DFT results

SrMnP (space group P4/nmm), at a pressure of 4.5 GPa
functional: HSE06
remark: doubtful: the cell isn't fully relaxed
density of states N(E) averaged over approximately EF ± 0.2 eV: 0.391 states/eV per atom
spin polarisation near the Fermi level: -38.39 %
highest spin magnetic moment among all atomic sites: 3.732 Bohr magnetons